Formula	Space group	System	Theory	Mean distance from Li to 3 N neighbours (for the defect's Li) [Å]
wurtzite GaN	P63mc	Li on Ga's site next to Mn on Ga's site, charge 0, Cs symmetry	PBEsol at r²SCAN's lattice	1.994